Calculated properties

Y6Au4AlGa in I4/mmm
functional: LDA
remark: doubtful: it includes the strain energy of another functional's geometry
energy relative to the composition-weighted average of Y<sub>3</sub>Au<sub>2</sub>Al and Y<sub>3</sub>Au<sub>2</sub>Ga in their P4/mmm forms: 3.121 meV/atom